First-principles data

Formula; System; Method; Remark; Infrared intensity (per cell, field normal to the surface) [km/mol]
low-cristobalite SiO2(101) (single-silanol coverage: 4.9 nm⁻²); "band of the bend of OH bonded to Si (mixed with the Si-O stretch of OH bonded to Si; motion of the slab's own bonds; 2 modes per cell) at the reacting site before the step O-H* + Mo(NtBu)2(NMe2)2 → O-Mo(NtBu)2(NMe2)* + HNMe2, 1.6 nm² cell"; r2SCAN+rVV10; not checked against measurements; 2.3